Relaxed structures from a DFT study of an ordered monolayer of the amine C10H6F17N (R-NH2 → RNH2*, R = 1H,1H,2H,2H-perfluorodecyl) on bare tetragonal SrTiO3(001), TiO2-ended

They can include metastable forms, forms that only their symmetry keeps from distorting, and reference structures, such as a clean host or a free molecule. Many lattices were held, and may come from another functional. Learned potentials proposed many of the starting structures, and made any amorphous part.

A slab (10 C, 17 F, 6 H, 1 N, 16 O, 4 Sr and 6 Ti atoms), relaxed in rev-vdW-DF2 with the first 10 atoms held:
60
Lattice="5.5023 0 0 0 5.5023 0 0 0 42" pbc="T T F"
O 1.368 1.44 1.019
O 4.113 1.425 1.011
O 1.376 4.192 1.007
O 4.133 4.176 1
Ti 2.747 2.672 1.094
Ti 5.495 5.42 1.092
Sr 5.501 2.709 2.84
Sr 2.739 5.46 2.839
O 5.492 0.015 2.94
O 2.755 2.787 2.94
O 1.567 1.212 4.867
O 4.313 1.546 4.908
Ti 2.682 2.729 4.895
O 1.251 3.973 4.929
Ti 5.436 0.014 4.951
O 3.999 4.279 4.972
O 0.038 0.051 6.895
O 2.713 2.666 6.879
Sr 2.721 0.009 6.984
Sr 5.472 2.801 6.962
Ti 2.732 2.812 8.717
Ti 5.483 0.12 8.841
O 1.395 4.082 8.844
O 4.127 4.058 8.758
O 1.362 1.349 8.942
O 4.093 1.327 8.903
H 0.331 4.161 10.864
H 3.409 4.646 10.938
N 5.437 5.097 11.027
H 0.616 0.128 11.576
C 4.126 5.02 11.686
H 3.809 0.537 11.957
F 2.15 2.905 12.525
H 4.699 3.173 12.679
C 4.173 4.112 12.925
C 2.802 3.73 13.434
F 2.004 4.851 13.587
H 4.73 4.596 13.743
F 0.927 1.628 14.608
F 3.668 1.886 14.631
C 2.869 2.99 14.808
C 1.524 2.522 15.453
F 0.719 3.617 15.58
F 3.478 3.844 15.686
F 5.311 0.395 16.71
F 2.528 0.797 16.761
C 1.68 1.861 16.875
C 0.344 1.353 17.52
F 4.987 2.409 17.598
F 2.221 2.79 17.712
F 4.155 4.75 18.824
F 1.368 5.19 18.894
C 0.506 0.745 18.963
C 4.679 0.234 19.606
F 3.795 1.272 19.682
F 1.025 1.699 19.788
F 0.165 4.102 21.075
C 4.818 5.151 21.052
F 3.594 4.726 21.445
F 5.25 0.587 21.921

A slab (10 C, 17 F, 6 H, 1 N, 16 O, 4 Sr and 6 Ti atoms), relaxed in rev-vdW-DF2 with the first 10 atoms held:
60
Lattice="5.5023 0 0 0 5.5023 0 0 0 42" pbc="T T F"
O 1.368 1.44 1.019
O 4.113 1.425 1.011
O 1.376 4.192 1.007
O 4.133 4.176 1
Ti 2.747 2.672 1.094
Ti 5.495 5.42 1.092
Sr 5.501 2.709 2.84
Sr 2.739 5.46 2.839
O 5.492 0.015 2.94
O 2.755 2.787 2.94
O 1.534 1.255 4.927
O 4.292 1.571 4.9
Ti 2.754 2.679 4.894
O 1.222 4.002 4.937
O 3.956 4.32 4.899
Ti 5.466 5.429 4.945
O 2.819 2.77 6.874
O 5.466 5.5 6.894
Sr 5.486 2.726 6.98
Sr 2.696 5.47 6.963
Ti 2.687 2.739 8.714
O 1.424 1.373 8.768
O 1.445 4.108 8.844
Ti 5.384 5.497 8.836
O 4.147 1.362 8.917
O 4.182 4.092 8.9
H 1.336 5.126 10.855
N 0.405 0.027 11.029
H 0.872 2.05 10.956
H 5.371 4.847 11.575
C 0.495 1.33 11.701
H 4.983 1.653 11.98
F 2.623 3.29 12.544
H 2.346 0.74 12.678
C 1.41 1.267 12.934
C 1.798 2.634 13.451
F 0.68 3.435 13.61
H 0.928 0.706 13.75
F 3.65 1.767 14.631
F 3.882 4.513 14.643
C 2.541 2.556 14.823
C 3.001 3.894 15.486
F 1.899 4.686 15.637
F 1.695 1.927 15.694
F 5.114 0.115 16.765
F 4.755 2.893 16.757
C 3.678 3.72 16.898
C 4.17 5.051 17.57
F 3.102 0.39 17.672
F 2.768 3.144 17.733
F 0.772 1.229 18.905
F 0.347 4.012 18.913
C 4.787 4.865 19.005
C 5.291 0.683 19.675
F 4.248 1.56 19.766
F 3.842 4.323 19.825
C 0.37 0.517 21.119
F 1.406 5.153 21.133
F 0.813 1.729 21.53
F 4.926 0.088 21.979

A slab (10 C, 17 F, 6 H, 1 N, 16 O, 4 Sr and 6 Ti atoms), relaxed in rev-vdW-DF2 with the first 10 atoms held:
60
Lattice="5.5023 0 0 0 5.5023 0 0 0 42" pbc="T T F"
O 1.368 1.44 1.019
O 4.113 1.425 1.011
O 1.376 4.192 1.007
O 4.133 4.176 1
Ti 2.747 2.672 1.094
Ti 5.495 5.42 1.092
Sr 5.501 2.709 2.84
Sr 2.739 5.46 2.839
O 5.492 0.015 2.94
O 2.755 2.787 2.94
O 4.284 1.567 4.909
Ti 2.757 2.682 4.893
O 1.217 3.999 4.922
O 3.951 4.322 4.883
Ti 5.468 5.418 4.947
O 1.527 1.262 4.953
O 2.831 2.815 6.873
O 5.458 5.462 6.897
Sr 5.491 2.703 6.976
Sr 2.704 5.481 6.964
Ti 2.69 2.739 8.709
O 1.414 1.418 8.754
O 1.458 4.15 8.84
Ti 5.394 5.442 8.845
O 4.132 1.34 8.867
O 4.194 4.071 8.982
H 1.369 0.607 10.732
N 0.453 0.229 11.002
H 4.963 2.055 11.1
H 0.599 4.86 11.519
H 3.439 5.476 11.493
C 5.19 1.221 11.782
C 3.873 0.615 12.28
H 3.16 1.42 12.519
H 0.264 1.617 12.636
F 2.291 3.767 13.296
F 4.93 4.232 13.316
C 4.075 5.31 13.548
F 1.858 0.238 14.229
C 2.77 4.724 14.168
F 4.671 0.598 14.502
F 1.092 2.557 15.426
F 3.807 3.055 15.497
C 2.915 4.086 15.596
C 1.591 3.536 16.236
F 0.699 4.564 16.304
F 3.407 5.037 16.438
F 5.463 1.406 17.578
F 2.666 1.915 17.621
C 1.776 2.949 17.687
C 0.459 2.413 18.351
F 5.057 3.434 18.402
F 2.278 3.93 18.488
F 4.323 0.299 19.782
F 1.538 0.835 19.788
C 0.645 1.866 19.809
C 4.85 1.322 20.488
F 3.929 2.301 20.617
F 1.119 2.864 20.609
F 5.176 0.87 21.721

A slab (20 C, 34 F, 12 H, 2 N, 48 O, 12 Sr and 18 Ti atoms), relaxed in rev-vdW-DF2 with the first 30 atoms held:
146
Lattice="-5.5023 11.0046 0 -5.5023 -5.5023 0 0 0 42" pbc="T T F"
O -4.134 -4.062 1.019
O -6.871 -1.326 1
O -4.126 -1.311 1.007
O -1.369 -1.326 1
O -6.892 1.425 1.011
O -4.134 1.44 1.019
O -1.39 1.425 1.011
O -9.629 4.192 1.007
O -6.871 4.176 1
O -4.126 4.192 1.007
O -6.892 6.927 1.011
O -4.134 6.943 1.019
Ti -5.51 -0.082 1.092
Ti -8.258 2.672 1.094
Ti -2.755 2.672 1.094
Ti -5.51 5.42 1.092
Ti -8.258 8.175 1.094
Ti -5.51 10.922 1.092
Sr -5.503 -2.794 2.84
Sr -2.763 -0.042 2.839
Sr -5.503 2.709 2.84
Sr -8.266 5.46 2.839
Sr -2.763 5.46 2.839
Sr -5.503 8.211 2.84
O -2.747 -2.715 2.94
O -5.512 0.015 2.94
O -0.01 0.015 2.94
O -8.249 2.787 2.94
O -2.747 2.787 2.94
O -5.512 5.518 2.94
O -4.257 -1.508 4.949
O -7.026 -1.206 4.928
O -1.522 -1.206 4.945
Ti -5.538 -0.046 4.94
O -3.965 1.248 4.894
O -6.714 1.553 4.89
O -1.218 1.558 4.892
Ti -8.264 2.683 4.943
Ti -2.764 2.691 4.908
O -4.272 4.006 4.934
O -7.023 4.304 4.937
Ti -5.535 5.453 4.9
O -9.474 6.743 4.89
O -3.972 6.747 4.887
O -6.714 7.055 4.881
Ti -8.273 8.183 4.909
Ti -5.543 10.954 4.906
O -9.778 4.014 4.955
O -5.535 -5.421 6.887
O -5.504 0.04 6.87
O -8.232 2.706 6.877
O -2.741 2.746 6.889
O -5.491 5.569 6.886
O -8.209 8.164 6.893
Sr -5.532 -2.734 6.982
Sr -2.816 -0.034 6.973
Sr -5.549 2.724 6.974
Sr -8.3 5.453 6.966
Sr -2.78 5.486 6.972
Sr -5.53 8.242 6.964
Ti -0.089 0.017 8.733
Ti -2.826 2.726 8.747
Ti -5.57 5.48 8.734
Ti -2.806 -2.793 8.75
O -6.845 -1.376 8.813
O -4.063 -1.411 8.765
Ti -5.603 0.012 8.818
O -4.104 1.391 8.805
Ti -8.367 2.733 8.824
O -9.62 4.133 8.754
O -6.831 4.133 8.783
O -6.837 9.624 8.845
O -6.859 1.367 8.894
O -1.362 1.391 8.912
O -4.082 4.151 8.88
O -9.601 6.855 8.904
O -4.1 6.883 8.886
O -6.822 6.875 8.959
H -5.422 8.241 10.688
H -7.753 -0.48 10.868
H -4.133 -0.425 10.853
N -5.113 -0.139 10.972
N -8.182 3.083 11.024
H -7.348 3.682 10.997
H -5.77 -2.102 11.193
H -9.48 4.704 11.2
H -5.114 0.777 11.426
H -7.923 2.213 11.5
F -2.939 2.659 11.463
C -5.858 -1.149 11.74
C -9.288 3.759 11.731
F -8.232 8.247 11.733
C -5.023 8.357 11.712
C -7.335 -0.744 11.856
F -4.727 4.739 12.149
H -4.752 7.353 12.079
F -1.061 -0.883 12.172
C -2.641 3.621 12.434
H -7.436 0.122 12.534
F -5.667 2.415 12.607
F -6.985 6.641 12.622
C -6.102 8.895 12.615
H -5.432 -1.279 12.747
H -9.005 3.997 12.769
C -7.363 7.951 12.757
C -3.991 4.051 13.077
F -4.695 -3.702 13.185
F -1.927 2.969 13.415
C -4.885 2.88 13.644
F -5.593 9.119 13.887
F -4.113 1.849 14.078
F -3.699 4.913 14.103
C -8.114 8.079 14.126
F -7.861 2.204 14.165
C -3.921 -3.784 14.303
F -2.933 -1.603 14.288
F -6.478 4.459 14.413
F -9.057 5.915 14.48
F -1.06 0.743 14.828
C -5.844 3.314 14.806
F -7.267 7.689 15.121
F -6.338 1.011 15.25
C -6.932 2.237 15.173
F -5.345 -2.122 15.265
C -4.775 -3.332 15.548
F -4.384 7.473 15.823
F -5.099 3.565 15.919
C -5.913 -4.34 15.95
F -2.216 2.706 16.268
C -7.671 2.529 16.531
F -8.031 3.846 16.549
F -3.944 -3.182 16.619
F -3.121 0.067 16.57
F -10.84 5.584 16.557
F -3.105 5.843 16.636
C -8.951 1.657 16.763
C -1.471 1.775 16.931
C -2.476 0.746 17.547
F -6.801 2.288 17.553
F -6.324 -3.116 17.966
F -5.261 6.587 18.168
C -4.132 7.332 18.159
F -3.392 1.429 18.272
F -1.852 -0.133 18.357
F -4.461 8.625 18.374
F -8.829 1.405 19.154

A slab (20 C, 34 F, 12 H, 2 N, 48 O, 12 Sr and 18 Ti atoms), relaxed in rev-vdW-DF2 with the first 30 atoms held:
146
Lattice="-5.5023 11.0046 0 -5.5023 -5.5023 0 0 0 42" pbc="T T F"
O -4.134 -4.062 1.019
O -6.871 -1.326 1
O -4.126 -1.311 1.007
O -1.369 -1.326 1
O -6.892 1.425 1.011
O -4.134 1.44 1.019
O -1.39 1.425 1.011
O -9.629 4.192 1.007
O -6.871 4.176 1
O -4.126 4.192 1.007
O -6.892 6.927 1.011
O -4.134 6.943 1.019
Ti -5.51 -0.082 1.092
Ti -8.258 2.672 1.094
Ti -2.755 2.672 1.094
Ti -5.51 5.42 1.092
Ti -8.258 8.175 1.094
Ti -5.51 10.922 1.092
Sr -5.503 -2.794 2.84
Sr -2.763 -0.042 2.839
Sr -5.503 2.709 2.84
Sr -8.266 5.46 2.839
Sr -2.763 5.46 2.839
Sr -5.503 8.211 2.84
O -2.747 -2.715 2.94
O -5.512 0.015 2.94
O -0.01 0.015 2.94
O -8.249 2.787 2.94
O -2.747 2.787 2.94
O -5.512 5.518 2.94
O -4.274 -1.508 4.922
O -7.037 -1.199 4.924
Ti -5.519 -0.063 4.943
O -3.972 1.251 4.897
O -6.725 1.562 4.905
O -1.223 1.562 4.903
Ti -8.258 2.68 4.9
Ti -2.747 2.684 4.904
O -9.777 3.999 4.928
O -4.284 4.006 4.927
O -7.031 4.307 4.949
Ti -5.521 5.442 4.907
O -9.47 6.744 4.873
O -3.971 6.745 4.885
O -6.718 7.058 4.914
Ti -8.256 8.191 4.901
O -1.53 -1.207 4.954
Ti -5.516 10.951 4.952
O -5.5 -5.43 6.882
O -5.506 0.032 6.873
O -8.285 2.722 6.879
O -2.757 2.757 6.885
O -5.483 5.562 6.899
O -8.3 8.195 6.886
Sr -5.508 -2.775 6.984
Sr -2.747 -0.021 6.987
Sr -5.509 2.702 6.974
Sr -8.264 5.483 6.969
Sr -2.747 5.462 6.97
Sr -5.497 8.265 6.975
Ti -8.251 2.697 8.727
Ti -2.78 2.678 8.745
Ti -5.503 5.464 8.744
Ti -8.188 8.251 8.733
O -6.903 9.601 8.746
O -6.87 -1.368 8.821
Ti -5.509 -0.09 8.818
O -6.931 1.391 8.836
O -4.157 1.433 8.815
O -6.868 4.132 8.822
O -9.621 4.177 8.794
Ti -10.914 5.538 8.844
O -4.178 -4.089 8.911
O -4.124 -1.346 8.857
O -1.429 1.385 8.881
O -4.105 4.195 8.867
O -6.918 6.874 8.894
O -4.171 6.944 8.943
H -2.57 5.116 10.668
H -5.599 8.618 10.692
H -1.322 -0.243 10.993
N -5.489 0.23 11.015
N -5.802 10.681 11.03
H -5.815 1.196 11.134
H -4.492 0.209 11.257
H -6.009 -1.739 11.449
F -2.982 2.758 11.524
C -5.377 9.344 11.491
H -5.439 -5.08 11.632
H -9.784 3.871 11.595
F -5.281 3.931 11.599
C -7.755 -0.475 11.723
C -6.246 -0.734 11.833
F -2.677 -1.874 11.887
H -8.021 0.459 12.243
F -7.397 7.077 12.184
C -3.005 3.882 12.357
C -4.519 4.153 12.708
C -7.386 8.345 12.725
C -5.977 8.894 12.832
H -5.94 -0.684 12.891
F -4.704 -3.183 13.065
F -7.333 3.241 13.062
F -4.67 5.472 13.067
H -5.366 8.085 13.26
F -2.383 3.475 13.527
F -4.808 1.967 13.626
H -5.975 9.723 13.558
C -5.068 3.289 13.898
C -8.097 8.286 14.109
C -3.962 -3.479 14.177
C -6.6 3.419 14.204
F -9.222 6.181 14.172
F -2.803 -1.423 14.515
F -1.122 1.089 14.618
F -7.349 1.184 14.606
F -6.829 4.676 14.683
F -4.417 3.657 15.036
F -7.245 7.685 14.999
F -9.267 3.384 15.067
F -5.354 -1.867 15.236
C -7.114 2.364 15.262
C -4.811 -3.099 15.45
F -4.401 6.46 15.689
C -5.947 -4.133 15.776
F -3.472 0.855 16.003
C -8.434 2.806 15.986
F -5.35 -5.276 16.223
F -6.167 2.147 16.214
F -3.982 -3.032 16.533
F -2.028 3.027 16.49
C -3.704 7.12 16.658
C -1.479 1.837 16.862
F -8.12 3.732 16.936
C -2.66 0.829 17.099
F -8.315 0.755 17.23
F -2.173 -0.435 17.262
F -5.525 8.537 17.301
C -4.723 7.551 17.761
F -6.304 -3.491 18.036
F -5.485 6.484 18.089
F -4.613 0.307 18.328
C -3.549 1.143 18.347
F -3.998 2.418 18.316
F -4.083 7.98 18.868
F -2.866 0.945 19.493

A slab (20 C, 34 F, 12 H, 2 N, 48 O, 12 Sr and 18 Ti atoms), relaxed in rev-vdW-DF2 with the first 30 atoms held:
146
Lattice="-5.5023 11.0046 0 -5.5023 -5.5023 0 0 0 42" pbc="T T F"
O -4.134 -4.062 1.019
O -6.871 -1.326 1
O -4.126 -1.311 1.007
O -1.369 -1.326 1
O -6.892 1.425 1.011
O -4.134 1.44 1.019
O -1.39 1.425 1.011
O -9.629 4.192 1.007
O -6.871 4.176 1
O -4.126 4.192 1.007
O -6.892 6.927 1.011
O -4.134 6.943 1.019
Ti -5.51 -0.082 1.092
Ti -8.258 2.672 1.094
Ti -2.755 2.672 1.094
Ti -5.51 5.42 1.092
Ti -8.258 8.175 1.094
Ti -5.51 10.922 1.092
Sr -5.503 -2.794 2.84
Sr -2.763 -0.042 2.839
Sr -5.503 2.709 2.84
Sr -8.266 5.46 2.839
Sr -2.763 5.46 2.839
Sr -5.503 8.211 2.84
O -2.747 -2.715 2.94
O -5.512 0.015 2.94
O -0.01 0.015 2.94
O -8.249 2.787 2.94
O -2.747 2.787 2.94
O -5.512 5.518 2.94
O -4.272 -1.504 4.897
O -7.027 -1.203 4.928
O -1.52 -1.199 4.922
Ti -5.54 -0.052 4.9
O -3.969 1.246 4.908
O -6.716 1.547 4.929
O -1.222 1.553 4.936
Ti -8.278 2.7 4.948
Ti -2.778 2.702 4.91
O -9.779 3.999 4.899
O -4.27 3.995 4.901
O -7.018 4.301 4.944
Ti -5.535 5.461 4.905
O -9.476 6.744 4.9
O -3.965 6.741 4.894
O -6.709 7.046 4.914
Ti -8.274 8.2 4.938
Ti -5.532 10.952 4.904
O -5.47 -0.019 6.872
O -8.289 2.768 6.887
O -2.772 2.784 6.902
O -10.97 5.498 6.887
O -5.442 5.522 6.89
O -8.242 8.258 6.864
Sr -5.517 -2.763 6.965
Sr -2.778 -0.028 6.97
Sr -5.548 2.744 6.966
Sr -8.283 5.488 6.984
Sr -2.779 5.515 6.986
Sr -5.537 8.238 6.972
Ti -5.554 -0.004 8.719
Ti -0.082 -0.008 8.741
Ti -5.561 5.484 8.746
O -4.115 -4.11 8.824
Ti -2.827 -2.769 8.81
O -4.083 -1.359 8.833
O -6.845 1.343 8.766
O -1.355 1.375 8.83
Ti -8.354 2.768 8.84
Ti -2.815 2.756 8.754
O -6.819 4.122 8.783
O -6.849 6.859 8.842
O -6.824 9.627 8.802
O -6.818 -1.397 8.89
O -4.109 1.392 8.876
O -9.584 4.163 8.927
O -4.069 4.159 8.917
O -4.113 6.909 8.889
H -5.282 -2.992 10.612
H -6.738 2.572 10.805
N -2.651 -2.623 11.011
H -8.12 0.563 10.98
N -7.746 2.616 10.998
H -2.803 -1.633 11.225
H -4.722 7.507 11.226
H -7.165 8.177 11.185
F -0.423 0.187 11.424
H -8.864 6.476 11.433
H -7.919 3.464 11.549
F -2.407 2.313 11.586
F -5.735 5.375 11.559
C -4.992 -3.119 11.67
C -8.209 1.399 11.692
C -3.515 -3.506 11.813
C -4.165 7.117 12.097
H -5.2 -2.174 12.2
F -3.595 0.205 12.197
C -5.844 -4.206 12.275
H -7.599 1.174 12.585
C -4.864 5.845 12.552
C -1.787 1.727 12.653
F -3.984 4.82 12.809
H -8.736 7.524 12.877
H -4.222 7.871 12.9
C -2.723 0.561 13.196
F -7.855 5.094 13.366
F -5.284 -4.676 13.453
F -1.98 -0.54 13.514
F -1.657 2.686 13.624
F -6.408 7.233 13.717
C -5.718 6.049 13.841
F -6.222 3.709 13.924
F -5.723 0.059 13.954
F -4.166 2.151 14.208
C -6.761 4.932 14.18
C -3.564 0.954 14.455
F -4.192 -1.35 14.728
C -4.686 -0.08 14.838
F -4.85 6.165 14.894
F -8.606 3.071 15.132
F -2.715 1.078 15.518
F -9.618 5.025 15.469
C -7.247 4.96 15.675
C -8.609 4.212 15.891
F -6.579 -1.844 16.007
F -7.599 0.13 15.953
F -7.41 6.258 16.066
C -5.237 0.116 16.296
F -5.395 1.452 16.532
F -6.29 4.374 16.451
C -6.61 -0.593 16.553
F -5.456 8.392 16.578
F -4.32 -0.383 17.175
C -8.888 3.809 17.379
F -8.155 2.695 17.67
C -4.902 9.017 17.66
F -5.548 10.198 17.862
C -6.986 -0.761 18.063
F -2.772 4.338 18.143
F -8.487 4.823 18.198
F -4.783 6.831 18.649
F -6.207 -1.692 18.651
F -6.85 0.409 18.724
C -5.155 8.105 18.903
F -6.475 8.117 19.192
F -4.467 8.565 19.972

A slab (20 C, 34 F, 12 H, 2 N, 48 O, 12 Sr and 18 Ti atoms), relaxed in rev-vdW-DF2 with the first 30 atoms held:
146
Lattice="-5.5023 11.0046 0 -5.5023 -5.5023 0 0 0 42" pbc="T T F"
O -4.134 -4.062 1.019
O -6.871 -1.326 1
O -4.126 -1.311 1.007
O -1.369 -1.326 1
O -6.892 1.425 1.011
O -4.134 1.44 1.019
O -1.39 1.425 1.011
O -9.629 4.192 1.007
O -6.871 4.176 1
O -4.126 4.192 1.007
O -6.892 6.927 1.011
O -4.134 6.943 1.019
Ti -5.51 -0.082 1.092
Ti -8.258 2.672 1.094
Ti -2.755 2.672 1.094
Ti -5.51 5.42 1.092
Ti -8.258 8.175 1.094
Ti -5.51 10.922 1.092
Sr -5.503 -2.794 2.84
Sr -2.763 -0.042 2.839
Sr -5.503 2.709 2.84
Sr -8.266 5.46 2.839
Sr -2.763 5.46 2.839
Sr -5.503 8.211 2.84
O -2.747 -2.715 2.94
O -5.512 0.015 2.94
O -0.01 0.015 2.94
O -8.249 2.787 2.94
O -2.747 2.787 2.94
O -5.512 5.518 2.94
O -4.285 -1.496 4.929
O -7.032 -1.196 4.944
O -1.537 -1.199 4.923
Ti -5.523 -0.061 4.908
O -3.973 1.244 4.888
O -6.718 1.557 4.91
O -1.225 1.561 4.91
Ti -8.254 2.689 4.902
Ti -2.757 2.682 4.899
O -9.778 3.991 4.925
O -4.277 3.999 4.92
O -7.037 4.3 4.935
Ti -5.52 5.444 4.947
O -3.967 6.747 4.894
O -9.474 6.751 4.894
O -6.723 7.064 4.905
Ti -8.25 8.184 4.903
Ti -5.519 10.939 4.944
O -5.504 -5.472 6.872
O -2.765 -2.75 6.88
O -5.498 0.062 6.898
O -8.261 2.722 6.891
O -2.79 2.738 6.878
O -5.513 5.548 6.881
Sr -5.51 -2.802 6.975
Sr -2.752 -0.041 6.962
Sr -5.497 2.759 6.982
Sr -8.249 5.477 6.991
Sr -2.761 5.484 6.973
Sr -5.504 8.221 6.984
Ti -5.507 -0.043 8.746
Ti -8.182 2.746 8.742
Ti -2.751 2.691 8.725
Ti -8.286 8.179 8.737
O -4.16 -4.075 8.827
O -6.874 -1.368 8.822
O -1.377 -1.366 8.816
O -4.114 -1.312 8.85
O -1.428 1.394 8.829
O -6.898 4.112 8.805
O -4.124 4.176 8.823
Ti -5.413 5.526 8.837
Ti -5.51 10.905 8.817
O -6.914 1.374 8.903
O -4.166 1.437 8.922
O -9.629 4.151 8.857
O -6.93 6.9 8.868
O -4.168 6.917 8.867
H -2.656 -0.225 10.548
H -5.687 3.313 10.9
N -5.525 -5.298 11.006
N -5.745 5.399 11.046
H -6.756 5.574 11.038
H -5.73 -4.297 11.081
H -10.052 5.57 11.292
F -3.256 -2.487 11.516
F -5.345 -0.424 11.504
H -5.291 6.175 11.538
C -2.397 -0.261 11.62
C -5.404 4.09 11.628
H -6.249 9.337 11.557
H -4.307 4.049 11.723
C -0.918 -0.615 11.839
F -7.839 2.618 12.006
F -6.428 -2.575 12.146
H -2.637 0.719 12.067
C -3.243 -1.319 12.284
C -4.721 -0.94 12.603
F -8.203 4.729 12.612
H -0.673 -0.5 12.906
C -7.515 3.564 12.959
C -6.02 3.796 13.002
C -5.602 -2.148 13.156
F -4.67 8.027 13.255
H -5.57 2.872 13.403
F -4.801 -3.189 13.522
F -2.709 -1.674 13.517
F -4.684 0.061 13.544
H -5.816 4.604 13.723
F -3.041 2.544 13.912
F -7.258 -0.703 14.04
C -8.097 3.082 14.327
C -6.51 -1.794 14.376
C -9.662 3.041 14.419
F -7.591 1.838 14.581
F -10.092 4.329 14.554
F -1.367 1.352 14.744
F -6.85 7.204 14.681
C -1.999 2.559 14.802
F -7.647 3.931 15.305
F -5.714 -1.498 15.445
F -4.426 6.371 15.364
C -4.726 7.684 15.607
C -6.289 7.782 15.787
F -4.902 2.358 15.873
F -6.664 9.091 15.855
F -3.587 0.579 16.119
F -8.973 6.539 16.062
C -2.576 2.742 16.252
F -2.927 4.051 16.422
C -3.829 1.851 16.551
F -4.104 8.077 16.754
F -1.598 2.422 17.148
F -6.42 5.775 17.084
C -6.85 7.072 17.07
C -8.418 7.086 17.181
F -3.337 -2.625 17.294
F -5.422 1.126 18.146
C -4.234 1.766 18.059
F -6.352 7.712 18.168
F -8.704 4.983 18.318
F -4.838 -4.562 18.4
C -8.995 6.299 18.405
F -4.364 3.005 18.585
F -3.319 1.075 18.769
F -8.511 6.783 19.568

A slab (20 C, 34 F, 12 H, 2 N, 48 O, 12 Sr and 18 Ti atoms), relaxed in rev-vdW-DF2 with the first 30 atoms held:
146
Lattice="-5.5023 11.0046 0 -5.5023 -5.5023 0 0 0 42" pbc="T T F"
O -4.134 -4.062 1.019
O -6.871 -1.326 1
O -4.126 -1.311 1.007
O -1.369 -1.326 1
O -6.892 1.425 1.011
O -4.134 1.44 1.019
O -1.39 1.425 1.011
O -9.629 4.192 1.007
O -6.871 4.176 1
O -4.126 4.192 1.007
O -6.892 6.927 1.011
O -4.134 6.943 1.019
Ti -5.51 -0.082 1.092
Ti -8.258 2.672 1.094
Ti -2.755 2.672 1.094
Ti -5.51 5.42 1.092
Ti -8.258 8.175 1.094
Ti -5.51 10.922 1.092
Sr -5.503 -2.794 2.84
Sr -2.763 -0.042 2.839
Sr -5.503 2.709 2.84
Sr -8.266 5.46 2.839
Sr -2.763 5.46 2.839
Sr -5.503 8.211 2.84
O -2.747 -2.715 2.94
O -5.512 0.015 2.94
O -0.01 0.015 2.94
O -8.249 2.787 2.94
O -2.747 2.787 2.94
O -5.512 5.518 2.94
O -4.264 -1.507 4.912
O -7.013 -1.203 4.941
Ti -5.541 -0.031 4.907
O -3.966 1.241 4.883
O -6.709 1.546 4.903
O -1.212 1.545 4.908
Ti -8.291 2.701 4.903
Ti -2.781 2.703 4.937
O -9.753 3.985 4.924
O -4.27 4.007 4.927
Ti -5.548 5.468 4.905
O -9.462 6.738 4.861
O -3.963 6.74 4.889
O -6.716 7.048 4.913
Ti -8.288 8.213 4.906
O -1.514 -1.22 4.963
Ti -0.036 -0.022 4.951
O -7.015 4.292 4.951
O -2.822 -2.814 6.888
O -5.462 0.042 6.887
O -8.243 2.693 6.888
O -2.758 2.736 6.87
O -10.957 5.544 6.873
O -5.491 5.553 6.895
Sr -5.542 -2.757 6.974
Sr -2.749 0.021 6.989
Sr -5.523 2.745 6.969
Sr -8.292 5.5 6.975
Sr -2.786 5.473 6.974
Sr -5.524 8.287 6.961
Ti -2.76 -2.686 8.739
Ti -5.564 -0.014 8.741
Ti -8.294 2.74 8.736
Ti -5.565 5.531 8.74
O -6.897 9.588 8.706
Ti -5.473 -5.416 8.838
O -6.842 -1.369 8.764
O -1.362 1.345 8.837
Ti -2.842 2.754 8.811
O -9.594 4.106 8.788
O -6.845 4.115 8.842
O -4.113 4.137 8.84
O -4.112 -1.371 8.896
O -6.848 1.37 8.886
O -4.109 1.389 8.868
O -9.636 6.86 8.904
O -6.874 6.87 8.889
O -4.114 6.877 8.919
H -5.778 8.552 10.461
H -5.119 2.545 10.769
H -1.352 -0.269 10.983
N -2.503 2.9 10.999
N -5.843 10.571 11.013
H -1.498 2.706 11.058
H -2.643 3.881 11.26
C -5.545 9.162 11.344
H -3.197 0.975 11.383
F -8.239 8.024 11.365
H -9.962 3.582 11.504
F -5.76 0.227 11.565
H -5.433 -5.292 11.697
C -3.293 1.977 11.829
F -7.643 2.439 11.847
C -4.77 2.39 11.806
F -3.359 5.812 12.336
C -5.612 1.31 12.433
H -4.921 3.327 12.369
C -7.749 8.562 12.547
F -2.772 -1.162 12.641
C -6.239 8.579 12.582
H -5.911 7.531 12.68
F -5.077 -3.015 12.86
C -7.031 1.772 12.871
H -2.927 1.939 12.868
C -7.991 0.607 13.355
F -8.2 6.387 13.404
H -5.946 9.099 13.506
F -7.262 -0.514 13.626
F -5.012 0.812 13.579
C -8.361 7.715 13.712
F -6.856 2.67 13.896
C -4.367 -3.044 14.034
F -5.452 5.558 14.039
F -5.322 -5.23 14.171
F -3.922 7.665 14.452
C -3.323 6.448 14.636
F -4.495 -1.841 14.656
F -3.943 4.133 14.816
F -1.529 2.587 14.856
F -7.652 7.985 14.855
C -4.997 -4.152 14.959
C -4.451 5.393 14.956
F -2.403 0.168 15.165
C -6.286 -3.677 15.711
F -7.972 1.022 15.696
F -7.278 4.854 15.78
F -9.589 6.453 15.887
C -1.688 0.65 16.224
C -5.057 5.523 16.399
F -4.79 0.309 16.497
F -5.889 3.292 16.537
F -5.44 6.823 16.58
F -0.895 -0.351 16.709
C -6.286 4.591 16.678
F -5.905 -2.913 16.775
F -3.156 2.342 17.075
F -4.089 5.212 17.309
C -2.685 1.089 17.352
C -3.923 0.149 17.518
F -3.525 -1.145 17.568
C -6.916 4.733 18.103
F -7.953 3.868 18.191
F -7.381 5.985 18.302
F -2.015 1.121 18.537
F -4.557 0.456 18.67
F -6.02 4.434 19.067
